First-principles data

Hf2TaSe4Te2 (space group P3m1) / r2SCAN+D3(BJ) / lattice constant a 3.733 Å / lattice constant c 19.28 Å
IrIn2 (space group I4/mcm) / PET-OMat-S (machine-learned potential) (remark: without LO-TO splitting) / highest zone-center phonon frequency 197 cm-1
Ba3Mg2 (space group P4/mmm) / PET-OMAD-S (machine-learned potential) / formation energy 0.0 eV/atom
Mg6YSc3Co4 (space group Cm) / DFT (r2SCAN) / formation energy -0.1 eV/atom